1. tetragonal ordered Ga0.75Al0.25P in P-4m2, +0.75% (001) biaxial strain: BEEF-vdW strain energy Es 0.885 meV per atom, mean in-plane stress σ∥ (positive = tensile) 0.958 GPa
2. trigonal In4Bi in P-3m1, uniaxial [1-100] strain of -0.8%: MACE-MPA-0 (machine-learned potential) strain energy Es 0.054 meV per atom, stress along the uniaxial loading direction (positive for tension) -0.084 GPa
3. monoclinic Ba2HgO2Br2 in C2/m, uniaxial [001] strain of -1.2%: r2SCAN+D4 strain energy Es 0.512 meV per atom, stress along the uniaxial loading direction (positive for tension) -0.525 GPa
4. monoclinic Ga3Al2As3P2 in Cm, +2.25% [001]/[010] shear strain: MACE-MPA-0 (machine-learned potential) strain energy Es 1.846 meV per atom, shear component of the stress tensor 1.173 GPa
5. rhombohedral cesium hexafluoroaurate (CsAuF6) in R-3, -3% (10-10) biaxial strain: r2SCAN strain energy Es 3.779 meV per atom, mean in-plane stress σ∥ (positive = tensile) -1.204 GPa
6. triclinic calcium pyrovanadate (Ca2V2O7) in P-1, -1% (001) biaxial strain: r2SCAN strain energy Es 1.453 meV per atom, mean in-plane stress σ∥ (positive = tensile) -1.801 GPa
7. rhombohedral BaPdCuGa in R3m, -3% (0001) biaxial strain: TM (remark: doubtful) strain energy Es 22.03 meV per atom
8. orthorhombic gallium monoxide (GaO) in Imm2, uniaxial [010] strain of -0.5%: PBEsol strain energy Es 0.111 meV per atom, stress along the uniaxial loading direction (positive for tension) -0.462 GPa